First-principles data

3C-SiC, uniaxial [110] strain of -0.75% | r2SCAN | directionally averaged hole effective mass (harmonic mean): 0.460 m_e [experimental value: unstrained SiC (3C, F-43m): hole mass = 0.45 m_e]
zinc blende CdS, under an applied pressure of 4 GPa | PBEsol | directionally averaged hole effective mass (harmonic mean): 0.274 m_e [experimental value: CdS (wurtzite, P63mc) at ambient pressure: hole mass = 0.8 m_e]
In2Ga3AlN6 (space group P3m1) | r2SCAN | directionally averaged hole effective mass (harmonic mean): 0.549 m_e
BaAlSiH (space group P3m1), biaxial ε∥ = +0.5%, (0001) plane | PBE (remark: doubtful) | directionally averaged hole effective mass (harmonic mean): 0.709 m_e